Calculated properties

- ordered Hf0.5Ti0.5N in P63/mmc: MS1 electronic DOS in a window of about ±0.4 eV centered on the Fermi energy 0.121 states/eV per atom
- rock-salt InAs in Fm-3m, Hf substituting for In, 1 in 16: HSE06 electronic DOS in a window of about ±0.4 eV centered on the Fermi energy 0.421 states/eV per atom